First-principles data

Compound & Space group & System & Method & Result \\
\hline
Li$_3$Al$_2$GaO$_6$ & C2/m, no. 12 & (010) surface, 8.5 Å film & DFT-PBEsol & E$_{surf}$ 2.07 J/m² \\
Ge$_3$Si & P$\bar{4}$m2, no. 115 & - & HSEsol & calculated widest band gap in the vicinity of the Fermi level 0.713 eV; calculated energy gap between occupied and unoccupied states 0.713 eV \\